First-principles data

Al15Ca2Mg2 (R-3m) by DFT-r2SCAN -> magnetic moment 0.00 μB per atom
Ag3BiTe4 (C2/m), (111) surface by r2SCAN+rVV10 -> surface energy 0.43 J/m²
Fe4Ge2Lu (Pnnm), (110) slab by DFT-r2SCAN -> adsorption energy of O by r2SCAN -1.92 eV
Bi10Mo3O24 (C2) by DFT-HSE06 -> calculated least direct gap 3.82 eV
Pr2HgO2 (I4/mmm) by DFT-r2SCAN (remark: 4f moments left out) -> magnetic moment 0.00 μB per atom
AuBaSi3Sr (Fmmm) by DFT-r2SCAN -> bulk modulus 66 GPa
PS24Ti48 (P2/m), ISPIN = 1 by DFT-r2SCAN -> density 4.79 g/cm³, cohesive energy 5.28 eV/atom, states at Fermi level 0.599 per eV per atom
Ba3Fe3Ge2NbO14 (P321) by DFT-HSE06 -> calculated band gap 4.06 eV